First-principles data

Ni-site In (In_Ni) in nickel monoaluminide (space group Pm-3m) was studied in RPBE + defect scattering theory (remark: not checked against measurements; may not be converged with the cell's size), where its residual resistivity per atomic percent in the dilute limit equals 1.96 μΩ cm per at.%. Within PBEsol + defect scattering theory, Al on Os's site in Os2Al3 (space group I4/mmm) (remark: not checked against measurements; spin-orbit coupling would change it) is found to have a Δρ0,avg/c in the dilute limit of 51.5 μΩ cm per at.%. Within r2SCAN + defect scattering theory, Ru on a lattice site (Ru_Al) in aluminum (space group Fm-3m) is found to have a residual resistivity per atomic percent in the dilute limit of 5.93 μΩ cm per at.%. Within RPBE + defect scattering theory, Be on a lattice site (Be_Ir) in iridium (space group Fm-3m) (remark: spin-orbit coupling would change it) is found to have a residual resistivity per atomic percent in the dilute limit of 4.01 μΩ cm per at.%. Mg on a lattice site (Mg_Au) in gold (space group Fm-3m) was studied in r2SCAN + defect scattering theory (remark: spin-orbit coupling would change it), where its residual resistivity per atomic percent in the dilute limit equals 1.32 μΩ cm per at.%. Off-center O on Si's site in NiSi2 (space group Fm-3m) was studied in LAK + defect scattering theory (remark: not checked against measurements; the real crystal may never be dilute in its defects), where its residual resistivity per atomic percent in the dilute limit equals 29.8 μΩ cm per at.%. Within r2SCAN + defect scattering theory, Si-site Ge (Ge_Si) in nickel monosilicide (space group Pnma) (remark: not checked against measurements) is found to have a Δρ0,avg/c in the dilute limit of 0.307 μΩ cm per at.%, an a-axis residual resistivity per atomic percent in the dilute limit of 0.319 μΩ cm per at.%, a b-axis residual resistivity per atomic percent in the dilute limit of 0.312 μΩ cm per at.% and a specific residual resistivity along the c axis (dilute limit) of 0.290 μΩ cm per at.%. Within RPBE + defect scattering theory, W on Cu's site in Cu (space group Fm-3m) is found to have a residual resistivity per atomic percent in the dilute limit of 18.1 μΩ cm per at.%. Within RPBE + defect scattering theory, Si-site Cu (Cu_Si) in tungsten disilicide (space group I4/mmm) (remark: not checked against measurements; only the initial slope, as a whole at.% may add far less; may not be converged with the cell's size) is found to have a Δρ0,avg/c in the dilute limit of 59.5 μΩ cm per at.%. Within PBEsol + defect scattering theory, interstitial N (Nᵢ) in titanium trialuminide (space group I4/mmm) (D0_22 structure) (remark: not checked against measurements) is found to have a Δρ0,avg/c in the dilute limit of 9.07 μΩ cm per at.%. Within RPBE + defect scattering theory, Al on the Zr site (Al_Zr) in zirconium trialuminide (space group Pm-3m) (remark: not checked against measurements) is found to have a residual resistivity per atomic percent in the dilute limit of 13.0 μΩ cm per at.%. Off-center N on Si's site in Hf2Si (space group I4/mcm) was studied in RPBE + defect scattering theory (remark: not checked against measurements), where its Δρ0,avg/c in the dilute limit equals 14.2 μΩ cm per at.%. Substitutional N (N_Si) in the off-centre configuration in rhodium silicide (space group Pnma) was studied in r2SCAN + defect scattering theory (remark: not checked against measurements; only the initial slope, as a whole at.% may add far less), where its Δρ0,avg/c in the dilute limit equals 177 μΩ cm per at.%, its a-axis residual resistivity per atomic percent in the dilute limit equals 398 μΩ cm per at.%, its b-axis residual resistivity per atomic percent in the dilute limit equals 29.3 μΩ cm per at.% and its specific residual resistivity along the c axis (dilute limit) equals 104 μΩ cm per at.%. Within RPBE + defect scattering theory, interstitial N in Ni5Al3 (space group Cmmm) (with the a axis shorter than b) (remark: not checked against measurements) is found to have a Δρ0,avg/c in the dilute limit of 26.1 μΩ cm per at.%. Within PBEsol + defect scattering theory, Cu-site Cr (Cr_Cu) in copper dialuminide (space group I4/mcm) (remark: not checked against measurements; it's magnetic in only some functionals) is found to have a Δρ0,avg/c in the dilute limit of 12.5 μΩ cm per at.%. Substitutional P (P_Mo) in the off-centre configuration in molybdenum disilicide (space group I4/mmm) was studied in LAK + defect scattering theory (remark: not checked against measurements; only the initial slope, as a whole at.% may add far less), where its Δρ0,avg/c in the dilute limit equals 195 μΩ cm per at.%.